Simulation summary

DFT-r2SCAN run on La2PdGa (space group Pmma) finished: calculated band gap Eg = 0.00 eV
DFT-r2SCAN run on Ru₄TaHf₃ (space group Im-3m) finished: shear modulus μ = 100 GPa, Young's modulus = 261 GPa
the study of a defect (r2SCAN+rVV10, along one configuration coordinate) run on AlGaZnLi₂S₅ (space group C2), P_S finished: acceptor emission bandwidth at RT = 0.35 eV, HR factor of the defect = 11.3
DFT-HSE06 run on AgLiSiS₃ (space group P2₁/c) finished: calculated min. direct gap = 3.48 eV
DFT-HSE06 run on TiGe₂O₆ (space group P-31m) finished: magnetic moment per atom = 0.00 Bohr magnetons per atom
r2SCAN+rVV10 run on HfZr4Ti2TcSe16 (space group C2/m) finished: E_f = -1.33 eV/atom
r2SCAN+rVV10 run on hessite (Ag₂Te) finished: E_f = -0.08 eV/atom; vs experiment: formation enthalpy = -36 kJ/mol (298.15 K)
the study of doping limits (r2SCAN+rVV10, against HSE06's band edges) run on Y4O3I4 (space group Pmm2) finished: lowest Fermi level attainable by p-type doping, referenced to the VBM = -0.26 eV, n-type doping limit below the conduction band minimum = -0.27 eV